Computed values

formula	system	functional	remark	result
bare Ru(0001)	reaction HfCl4 → HfCl3* + Cl* at a full inhibitor layer of C6H6 (bound by C6H6 → C6H6*; 2.5 per nm²), less one molecule per cell,, 1.57 nm² cell	optB88-vdW//r2SCAN+rVV10	not checked against measurements; the inhibitors move aside, over an unknown barrier	adsorbed-product state energy with respect to the isolated reactants -1.97 eV
a-SiO₂ with an OH site density of 4.1 sites/nm²	reaction O-[C2H6ClSi]* + MoCl5 → O-MoCl4* + [C2H6ClSi]Cl at a full inhibitor layer of dichlorodimethylsilane (bound by SiMe2Cl2 + H* → SiC2H6Cl* + HCl; 2.8 per nm²), 1.45 nm² cell	r2SCAN+rVV10	not checked against measurements; one patch of a glass that a learned potential made; the slab has a lower form	adsorbed-product state energy with respect to the isolated reactants -0.23 eV; reaction energy from the separated reactants to the separated products 0.22 eV
clean Mo(110) surface	reaction Mo(NMe2)4 → C8H23MoN4* + H* (by C-H scission; Mo(NMe2)4 = tetrakis(dimethylamido)molybdenum), 1.12 nm² cell	optB88-vdW//r2SCAN+rVV10	not checked against measurements; other bonds change too	energy of the adsorbed products relative to the separated reactants, with surface annealing -4.99 eV
O₃(ads) → O₂(ads) + O(ads) on the Ir(111) surface	-	r2SCAN+rVV10//rev-vdW-DF2	not checked against measurements	reaction energy with each species adsorbed separately -2.34 eV
a-Ta₂O₅ with chemisorbed Ru(CO)₃(tmm·H) (OH: 4.7 nm⁻², bound through O, formed from Ru(tmm)(CO)₃ + O-H*)	reaction Ru(CO)3(tmm·H)* + H2 → Ru(CO)2(tmm·H)(H2)* + CO, 1.27 nm² cell	optB88-vdW//r2SCAN+rVV10	not checked against measurements; one patch of a glass that a learned potential made; the slab has a lower form	adsorbed-product state energy with respect to the isolated reactants 0.73 eV; reaction energy from the separated reactants to the separated products 1.04 eV; gaseous product desorption energy 0.31 eV
clean Cu(111) surface	reaction [C2F3O2]* + HfCl4 → Cl* + [C2F3O2]HfCl3* at a full inhibitor layer of CF3COOH (bound by CF3COOH → C2O2F3* + ½ H2; 6.1 per nm²), less one molecule per cell,, 1.48 nm² cell	rev-vdW-DF2//r2SCAN+rVV10	not checked against measurements	adsorbed-product state energy with respect to the isolated reactants -0.88 eV
the reaction SiF2CH3* → CH3* + SiF2* on Si-terminated C54-TiSi2(111)	-	r2SCAN+rVV10//rev-vdW-DF2	not checked against measurements	reaction energy with each species adsorbed separately 0.33 eV
elementary step BH₂OC(CF₃)(CHC(CF₃)(O))* → BH₂* + hfac* over Rh(211)	hfac: hexafluoroacetylacetonate	rev-vdW-DF2	not checked against measurements	reaction energy with each species adsorbed separately 0.09 eV